Calculated properties

r2SCAN+rVV10 gives FePd5 (space group Cmmm) a theoretical bandgap energy of 0.00 eV.